Relaxed structures from a DFT study of interstitial O at the threading edge (a-type) dislocation in AlN (P63mc)

They can include metastable forms and reference structures, such as a clean host or a free molecule. Learned potentials proposed many of the starting structures, and made any amorphous part.

The defect in the dipole's cell (Al340N340O, charge -1, net moment 1 μB), relaxed in r2SCAN:
681
Lattice="26.4386 0 -0.0002 1.6211 26.9622 -0.0001 0 0 9.9566" pbc="T T T"
Al 25.133 16.333 0.001
Al 23.626 18.85 0.034
Al 26.389 19.284 0.004
Al 2.899 19.487 0.003
Al 24.343 21.824 0.034
Al 27.481 22.065 0.01
N 8.995 9.055 1.822
N 22.23 16.189 1.822
N 21.039 19.187 1.835
N 18.069 19.389 1.838
N 20.019 21.974 1.807
N 22.169 0.136 1.9
N 18.897 0.189 1.895
N 25.471 0.237 1.901
N 2.361 0.414 1.899
N 15.563 0.388 1.893
N 5.68 0.59 1.899
N 12.25 0.577 1.894
N 8.966 0.667 1.898
N 20.557 2.813 1.894
N 23.789 2.815 1.896
N 0.623 2.918 1.898
N 17.308 2.903 1.895
N 3.94 3.09 1.899
N 14 3.09 1.896
N 7.3 3.3 1.901
N 10.648 3.304 1.9
N 19.001 5.516 1.892
N 22.179 5.469 1.891
N 25.365 5.504 1.895
N 2.152 5.627 1.9
N 15.794 5.643 1.896
N 5.447 5.845 1.907
N 12.507 5.868 1.905
N 8.983 6.245 1.933
N 20.662 8.182 1.882
N 23.725 8.168 1.884
N 17.622 8.288 1.881
N 26.78 8.253 1.886
N 3.344 8.438 1.884
N 14.638 8.477 1.879
N 6.224 8.729 1.859
N 11.77 8.758 1.856
N 22.203 10.87 1.873
N 25.191 10.913 1.878
N 19.224 10.958 1.871
N 1.701 11.092 1.883
N 16.291 11.156 1.874
N 4.604 11.348 1.877
N 13.388 11.386 1.869
N 7.497 11.606 1.86
N 10.491 11.618 1.857
N 20.737 13.607 1.858
N 23.693 13.564 1.865
N 26.615 13.743 1.881
N 17.834 13.844 1.868
N 3.077 13.999 1.883
N 14.917 14.052 1.868
N 6.002 14.219 1.875
N 11.989 14.241 1.868
N 8.994 14.3 1.87
N 25.116 16.366 1.878
N 19.375 16.525 1.859
N 1.554 16.656 1.888
N 16.448 16.728 1.86
N 4.492 16.861 1.884
N 13.499 16.894 1.868
N 7.485 16.97 1.879
N 10.501 16.98 1.874
N 23.613 18.942 1.865
N 26.387 19.299 1.893
N 2.899 19.497 1.89
N 15.082 19.545 1.866
N 5.923 19.619 1.886
N 12.047 19.644 1.876
N 8.984 19.67 1.882
N 24.11 21.767 1.916
N 27.423 22.035 1.918
N 16.858 22.138 1.87
N 4.199 22.204 1.899
N 7.381 22.305 1.892
N 10.544 22.328 1.886
N 13.699 22.27 1.88
N 22.141 24.398 1.899
N 25.513 24.504 1.908
N 2.42 24.711 1.902
N 18.727 24.664 1.886
N 15.433 24.839 1.885
N 5.709 24.875 1.898
N 8.957 24.967 1.894
N 12.186 24.955 1.89
Al 22.225 17.906 2.448
Al 19.489 18.362 2.428
Al 22.67 20.472 2.447
Al 18.445 21.174 2.387
Al 20.354 23.658 2.414
Al 17.042 23.917 2.448
Al 22.168 1.945 2.474
Al 18.919 1.995 2.471
Al 25.441 2.035 2.478
Al 2.313 2.203 2.479
Al 15.619 2.177 2.472
Al 5.65 2.389 2.478
Al 12.294 2.378 2.473
Al 8.975 2.478 2.475
Al 20.579 4.61 2.476
Al 23.776 4.613 2.478
Al 0.562 4.709 2.481
Al 17.373 4.7 2.475
Al 3.837 4.875 2.483
Al 14.111 4.878 2.479
Al 7.195 5.087 2.503
Al 10.755 5.095 2.498
Al 19.107 7.312 2.478
Al 22.188 7.264 2.479
Al 25.278 7.299 2.482
Al 1.911 7.417 2.486
Al 16.057 7.437 2.48
Al 4.915 7.609 2.488
Al 13.073 7.632 2.483
Al 7.748 7.916 2.491
Al 10.258 7.936 2.494
Al 20.689 9.974 2.476
Al 23.708 9.958 2.479
Al 26.716 10.045 2.484
Al 17.699 10.087 2.475
Al 3.236 10.235 2.483
Al 14.76 10.28 2.474
Al 6.137 10.505 2.478
Al 11.863 10.533 2.473
Al 8.998 10.752 2.474
Al 19.226 12.748 2.469
Al 22.202 12.65 2.472
Al 25.195 12.693 2.481
Al 1.697 12.885 2.484
Al 16.313 12.962 2.469
Al 4.604 13.137 2.481
Al 13.399 13.176 2.471
Al 7.517 13.357 2.481
Al 10.48 13.369 2.477
Al 23.706 15.324 2.474
Al 20.722 15.379 2.459
Al 26.628 15.527 2.488
Al 17.85 15.654 2.459
Al 3.081 15.794 2.485
Al 14.93 15.85 2.465
Al 6.015 15.993 2.483
Al 11.983 16.016 2.473
Al 8.997 16.07 2.479
Al 25.083 18.134 2.504
Al 1.482 18.454 2.491
Al 16.541 18.53 2.452
Al 4.442 18.646 2.486
Al 13.544 18.682 2.466
Al 7.467 18.751 2.48
Al 10.512 18.762 2.474
Al 25.876 21.034 2.498
Al 2.645 21.268 2.487
Al 15.252 21.331 2.452
Al 5.818 21.401 2.479
Al 12.11 21.43 2.467
Al 8.97 21.455 2.474
Al 23.853 23.572 2.474
Al 27.24 23.813 2.483
Al 4.102 23.987 2.479
Al 7.353 24.093 2.475
Al 10.569 24.118 2.47
Al 13.786 24.058 2.463
Al 22.141 26.231 2.465
Al 25.457 26.31 2.477
Al 18.808 26.438 2.461
Al 2.355 26.497 2.479
Al 15.493 26.629 2.465
Al 5.674 26.666 2.476
Al 8.958 26.765 2.473
Al 12.214 26.753 2.47
N 7.714 7.83 4.345
N 10.287 7.841 4.344
N 8.999 10.722 4.331
N 20.705 15.341 4.337
N 23.718 15.294 4.349
N 17.832 15.622 4.348
N 22.23 17.851 4.304
N 19.46 18.308 4.314
N 16.529 18.508 4.348
N 18.394 21.153 4.316
N 20.366 23.747 4.346
N 18.916 2.024 4.384
N 22.171 1.968 4.386
N 25.444 2.061 4.387
N 2.316 2.233 4.388
N 15.615 2.209 4.383
N 5.654 2.417 4.392
N 12.287 2.407 4.388
N 8.974 2.502 4.39
N 20.581 4.625 4.38
N 23.778 4.628 4.382
N 0.561 4.727 4.384
N 17.375 4.717 4.381
N 3.833 4.898 4.388
N 14.114 4.899 4.385
N 7.213 5.121 4.395
N 10.739 5.127 4.394
N 19.112 7.309 4.371
N 22.19 7.264 4.373
N 25.276 7.299 4.374
N 1.899 7.41 4.373
N 16.071 7.426 4.368
N 4.884 7.585 4.366
N 13.104 7.605 4.363
N 23.711 9.948 4.368
N 20.686 9.961 4.364
N 26.723 10.031 4.371
N 17.692 10.067 4.363
N 3.242 10.216 4.371
N 14.755 10.256 4.363
N 6.141 10.477 4.359
N 11.858 10.502 4.354
N 22.202 12.63 4.357
N 19.21 12.72 4.354
N 25.209 12.673 4.365
N 1.712 12.866 4.372
N 16.296 12.935 4.359
N 4.619 13.115 4.369
N 13.384 13.151 4.359
N 7.525 13.336 4.356
N 10.472 13.348 4.352
N 26.637 15.511 4.372
N 3.092 15.773 4.375
N 14.914 15.826 4.356
N 6.023 15.978 4.368
N 11.971 15.999 4.359
N 8.995 16.057 4.363
N 25.061 18.123 4.372
N 1.469 18.436 4.382
N 4.438 18.636 4.379
N 7.463 18.746 4.373
N 13.536 18.67 4.36
N 10.507 18.756 4.367
N 22.637 20.551 4.359
N 25.837 21.049 4.419
N 2.629 21.274 4.397
N 15.244 21.33 4.361
N 5.811 21.408 4.385
N 12.107 21.434 4.371
N 8.966 21.461 4.377
N 23.845 23.6 4.403
N 27.232 23.839 4.396
N 17.037 23.943 4.371
N 4.1 24.009 4.39
N 7.351 24.111 4.384
N 10.567 24.133 4.379
N 13.782 24.076 4.375
N 22.141 26.266 4.39
N 25.459 26.338 4.393
N 2.357 26.527 4.39
N 18.805 26.484 4.376
N 5.677 26.694 4.389
N 15.487 26.66 4.38
N 8.959 26.787 4.386
N 12.21 26.776 4.383
Al 5.435 5.853 4.943
Al 12.524 5.873 4.939
Al 8.99 6.3 4.862
Al 8.997 8.996 4.944
Al 19.368 16.503 4.937
Al 18.091 19.373 4.943
Al 16.866 22.142 4.947
Al 18.89 0.213 4.958
Al 22.163 0.156 4.961
Al 25.469 0.262 4.965
Al 2.36 0.441 4.966
Al 15.564 0.411 4.958
Al 5.681 0.612 4.963
Al 12.252 0.595 4.958
Al 8.969 0.684 4.96
Al 20.555 2.828 4.961
Al 23.788 2.833 4.963
Al 0.621 2.941 4.964
Al 17.307 2.923 4.959
Al 3.939 3.115 4.962
Al 14.003 3.111 4.957
Al 7.301 3.325 4.955
Al 10.65 3.326 4.953
Al 19.006 5.523 4.96
Al 22.179 5.478 4.963
Al 25.361 5.516 4.963
Al 2.142 5.639 4.96
Al 15.805 5.65 4.955
Al 20.662 8.179 4.964
Al 23.724 8.167 4.967
Al 26.777 8.249 4.969
Al 17.625 8.28 4.963
Al 3.338 8.426 4.969
Al 14.646 8.461 4.962
Al 6.228 8.695 4.959
Al 11.766 8.722 4.956
Al 19.216 10.946 4.962
Al 22.201 10.862 4.966
Al 25.196 10.903 4.971
Al 1.709 11.078 4.971
Al 16.282 11.139 4.959
Al 4.616 11.327 4.968
Al 13.378 11.364 4.961
Al 7.51 11.578 4.964
Al 10.482 11.59 4.962
Al 20.724 13.591 4.959
Al 23.695 13.55 4.97
Al 26.623 13.731 4.973
Al 17.822 13.826 4.952
Al 3.091 13.98 4.972
Al 14.906 14.033 4.957
Al 6.015 14.2 4.97
Al 11.978 14.222 4.962
Al 8.996 14.285 4.965
Al 22.22 16.17 4.962
Al 25.103 16.359 4.977
Al 1.556 16.639 4.978
Al 16.444 16.713 4.951
Al 4.496 16.845 4.976
Al 13.495 16.88 4.959
Al 7.487 16.96 4.97
Al 10.5 16.97 4.965
Al 23.533 18.949 4.985
Al 21.034 19.074 4.963
Al 26.342 19.28 4.997
Al 2.875 19.484 4.983
Al 15.093 19.535 4.953
Al 5.915 19.615 4.975
Al 12.051 19.64 4.962
Al 8.983 19.668 4.968
Al 24.013 21.767 4.997
Al 27.385 22.044 4.977
Al 19.871 22.08 5.003
Al 4.185 22.214 4.974
Al 7.378 22.314 4.968
Al 10.548 22.335 4.963
Al 13.709 22.275 4.956
Al 22.124 24.426 4.96
Al 25.495 24.523 4.97
Al 2.409 24.732 4.971
Al 18.727 24.694 4.959
Al 5.706 24.895 4.968
Al 15.44 24.854 4.955
Al 8.959 24.982 4.964
Al 12.19 24.968 4.959
N 6.224 8.729 6.838
N 11.769 8.758 6.834
N 8.995 9.054 6.8
N 19.223 10.957 6.85
N 13.387 11.385 6.847
N 7.497 11.606 6.838
N 10.491 11.618 6.836
N 20.734 13.605 6.837
N 23.692 13.565 6.845
N 17.829 13.835 6.843
N 14.915 14.05 6.847
N 11.987 14.24 6.846
N 8.993 14.3 6.848
N 22.226 16.187 6.82
N 19.355 16.502 6.825
N 16.44 16.725 6.839
N 13.495 16.894 6.846
N 20.966 19.105 6.781
N 18.047 19.385 6.821
N 15.071 19.545 6.841
N 19.905 22.024 6.772
N 16.838 22.136 6.841
N 22.166 0.136 6.878
N 18.895 0.192 6.875
N 25.471 0.238 6.879
N 2.361 0.414 6.877
N 15.56 0.392 6.87
N 5.68 0.589 6.877
N 12.249 0.578 6.872
N 8.966 0.668 6.876
N 20.556 2.814 6.872
N 23.788 2.815 6.875
N 0.623 2.918 6.877
N 17.308 2.905 6.873
N 3.94 3.09 6.877
N 13.999 3.091 6.874
N 7.3 3.3 6.879
N 10.647 3.304 6.878
N 19.001 5.516 6.87
N 22.179 5.469 6.87
N 25.365 5.504 6.873
N 2.152 5.627 6.878
N 15.794 5.643 6.875
N 5.447 5.845 6.885
N 12.506 5.868 6.883
N 8.983 6.245 6.911
N 20.662 8.181 6.86
N 23.725 8.168 6.863
N 17.621 8.287 6.86
N 26.78 8.253 6.865
N 3.344 8.439 6.862
N 14.637 8.476 6.856
N 22.203 10.87 6.852
N 25.191 10.914 6.857
N 1.7 11.093 6.86
N 16.289 11.153 6.851
N 4.604 11.348 6.855
N 26.612 13.747 6.857
N 3.076 14 6.861
N 6.001 14.219 6.854
N 25.106 16.376 6.851
N 1.552 16.658 6.867
N 4.49 16.861 6.862
N 7.483 16.97 6.857
N 10.499 16.98 6.852
N 23.573 18.996 6.851
N 26.375 19.301 6.876
N 2.892 19.495 6.868
N 5.92 19.619 6.864
N 12.042 19.644 6.853
N 8.982 19.67 6.859
N 24.049 21.773 6.913
N 27.41 22.035 6.874
N 4.195 22.204 6.873
N 7.379 22.305 6.868
N 10.541 22.329 6.863
N 13.693 22.271 6.855
N 22.129 24.399 6.885
N 25.508 24.503 6.888
N 2.418 24.709 6.879
N 18.718 24.68 6.863
N 15.43 24.841 6.862
N 5.708 24.875 6.875
N 8.956 24.967 6.872
N 12.184 24.956 6.867
Al 19.223 12.746 7.447
Al 16.309 12.957 7.446
Al 13.397 13.175 7.45
Al 20.71 15.378 7.437
Al 17.838 15.641 7.436
Al 14.923 15.847 7.444
Al 22.204 17.925 7.408
Al 19.448 18.325 7.416
Al 16.521 18.525 7.432
Al 13.537 18.681 7.445
Al 18.399 21.161 7.419
Al 15.239 21.331 7.435
Al 12.106 21.43 7.445
Al 20.34 23.675 7.434
Al 17.036 23.916 7.429
Al 10.568 24.118 7.448
Al 13.784 24.059 7.441
Al 22.139 26.233 7.447
Al 25.457 26.311 7.449
Al 15.492 26.63 7.445
Al 12.213 26.753 7.448
Al 22.167 1.945 7.453
Al 18.919 1.997 7.451
Al 25.441 2.035 7.455
Al 2.313 2.203 7.456
Al 15.617 2.18 7.452
Al 5.65 2.389 7.455
Al 12.293 2.379 7.452
Al 8.974 2.479 7.453
Al 20.579 4.611 7.455
Al 23.776 4.613 7.456
Al 0.562 4.709 7.459
Al 17.372 4.701 7.454
Al 3.837 4.875 7.461
Al 14.11 4.878 7.457
Al 7.195 5.087 7.481
Al 10.755 5.095 7.477
Al 19.107 7.312 7.457
Al 22.189 7.264 7.458
Al 25.278 7.299 7.461
Al 1.911 7.417 7.465
Al 16.057 7.436 7.459
Al 4.914 7.609 7.466
Al 13.072 7.632 7.462
Al 7.747 7.916 7.47
Al 10.258 7.936 7.472
Al 20.689 9.974 7.454
Al 23.708 9.959 7.458
Al 26.716 10.046 7.462
Al 17.698 10.085 7.454
Al 3.235 10.236 7.461
Al 14.759 10.278 7.453
Al 6.136 10.505 7.456
Al 11.862 10.532 7.452
Al 8.998 10.752 7.452
Al 22.201 12.651 7.451
Al 25.195 12.695 7.459
Al 1.695 12.888 7.461
Al 4.603 13.137 7.46
Al 7.516 13.357 7.459
Al 10.479 13.369 7.456
Al 23.706 15.327 7.455
Al 26.621 15.534 7.462
Al 3.079 15.794 7.464
Al 6.014 15.993 7.462
Al 11.98 16.016 7.452
Al 8.995 16.07 7.457
Al 25.049 18.151 7.468
Al 1.473 18.454 7.47
Al 4.439 18.646 7.463
Al 7.464 18.751 7.457
Al 10.509 18.762 7.452
Al 25.863 21.045 7.457
Al 2.639 21.27 7.454
Al 5.816 21.401 7.454
Al 8.968 21.455 7.451
Al 23.854 23.571 7.455
Al 27.239 23.81 7.456
Al 4.102 23.986 7.455
Al 7.352 24.093 7.452
Al 18.804 26.446 7.45
Al 2.354 26.496 7.455
Al 5.674 26.666 7.453
Al 8.958 26.765 7.451
Al 22.622 20.515 7.657
N 21.195 20.772 9.006
N 19.112 7.309 9.349
N 16.072 7.425 9.347
N 4.885 7.585 9.345
N 13.104 7.604 9.341
N 7.714 7.83 9.323
N 10.287 7.841 9.323
N 23.71 9.949 9.346
N 20.687 9.962 9.343
N 26.722 10.032 9.349
N 17.693 10.067 9.342
N 3.243 10.214 9.349
N 14.754 10.254 9.342
N 6.142 10.476 9.337
N 11.858 10.501 9.332
N 8.999 10.722 9.309
N 22.202 12.635 9.335
N 19.212 12.723 9.333
N 25.207 12.677 9.344
N 1.717 12.859 9.349
N 16.292 12.928 9.337
N 4.621 13.113 9.347
N 13.382 13.149 9.337
N 7.526 13.336 9.334
N 10.472 13.347 9.331
N 23.715 15.31 9.33
N 20.706 15.354 9.315
N 26.655 15.492 9.347
N 17.817 15.602 9.328
N 14.907 15.822 9.335
N 6.026 15.976 9.346
N 11.969 15.998 9.337
N 8.996 16.057 9.341
N 22.222 17.932 9.287
N 25.131 18.078 9.34
N 19.394 18.246 9.309
N 16.5 18.501 9.325
N 13.527 18.669 9.339
N 10.505 18.755 9.345
O 23.46 20.467 9.335
N 18.343 21.156 9.326
N 15.23 21.333 9.343
N 12.103 21.435 9.35
N 20.36 23.755 9.347
N 17.03 23.946 9.348
N 18.917 2.02 9.363
N 22.171 1.97 9.365
N 25.447 2.066 9.365
N 2.318 2.236 9.366
N 15.615 2.207 9.362
N 5.655 2.419 9.37
N 12.287 2.407 9.367
N 8.974 2.503 9.369
N 20.581 4.624 9.359
N 23.777 4.629 9.36
N 0.561 4.729 9.362
N 17.376 4.716 9.36
N 3.834 4.899 9.367
N 14.114 4.898 9.364
N 7.213 5.122 9.373
N 10.739 5.127 9.372
N 22.19 7.265 9.351
N 25.275 7.3 9.352
N 1.899 7.411 9.352
N 3.1 15.77 9.353
N 1.503 18.431 9.359
N 4.453 18.635 9.356
N 7.468 18.745 9.351
N 26.022 21.077 9.381
N 2.68 21.279 9.369
N 5.826 21.409 9.362
N 8.969 21.461 9.355
N 23.896 23.594 9.388
N 27.26 23.854 9.376
N 4.109 24.014 9.368
N 7.355 24.113 9.363
N 10.567 24.135 9.357
N 13.779 24.078 9.353
N 22.15 26.262 9.369
N 25.467 26.351 9.367
N 2.363 26.537 9.367
N 18.803 26.476 9.362
N 5.68 26.698 9.367
N 15.486 26.661 9.359
N 8.959 26.789 9.364
N 12.21 26.777 9.361
Al 8.99 6.3 9.84
Al 18.891 0.205 9.934
Al 22.166 0.158 9.94
Al 25.475 0.27 9.943
Al 2.364 0.446 9.945
Al 15.566 0.405 9.937
Al 5.683 0.614 9.942
Al 12.253 0.596 9.936
Al 8.969 0.685 9.938
Al 20.555 2.827 9.94
Al 23.789 2.834 9.941
Al 0.623 2.943 9.942
Al 17.308 2.92 9.937
Al 3.94 3.117 9.94
Al 14.004 3.109 9.936
Al 7.302 3.326 9.933
Al 10.65 3.326 9.931
Al 19.006 5.523 9.938
Al 22.179 5.478 9.941
Al 25.361 5.516 9.941
Al 2.142 5.64 9.938
Al 15.806 5.649 9.933
Al 5.436 5.854 9.921
Al 12.524 5.872 9.917
Al 20.662 8.18 9.942
Al 23.723 8.168 9.945
Al 26.777 8.249 9.947
Al 17.625 8.28 9.941
Al 3.339 8.425 9.948
Al 14.646 8.459 9.941
Al 6.228 8.695 9.937
Al 11.766 8.721 9.934
Al 8.997 8.996 9.922
Al 19.217 10.947 9.94
Al 22.201 10.864 9.944
Al 25.195 10.905 9.949
Al 1.711 11.074 9.95
Al 16.281 11.135 9.939
Al 4.617 11.326 9.946
Al 13.378 11.362 9.939
Al 7.51 11.578 9.942
Al 10.482 11.59 9.94
Al 20.727 13.6 9.936
Al 23.693 13.559 9.947
Al 17.816 13.816 9.933
Al 3.093 13.978 9.95
Al 14.904 14.03 9.935
Al 6.017 14.199 9.948
Al 11.978 14.222 9.941
Al 8.996 14.285 9.943
Al 22.216 16.212 9.921
Al 19.345 16.481 9.925
Al 16.438 16.709 9.927
Al 13.492 16.88 9.938
Al 7.489 16.96 9.948
Al 10.5 16.97 9.943
Al 20.923 19.109 9.9
Al 18.058 19.372 9.911
Al 15.081 19.538 9.932
Al 12.047 19.641 9.941
Al 8.985 19.668 9.946
Al 20.038 21.942 9.909
Al 16.865 22.144 9.927
Al 7.385 22.316 9.947
Al 10.548 22.336 9.942
Al 13.704 22.277 9.936
Al 22.124 24.414 9.934
Al 25.524 24.551 9.947
Al 18.743 24.663 9.933
Al 5.712 24.899 9.947
Al 15.441 24.854 9.932
Al 8.96 24.984 9.942
Al 12.19 24.97 9.937
Al 26.63 13.72 9.952
Al 1.565 16.636 9.954
Al 4.502 16.845 9.953
Al 5.924 19.616 9.953
Al 4.211 22.22 9.954
Al 2.425 24.747 9.95
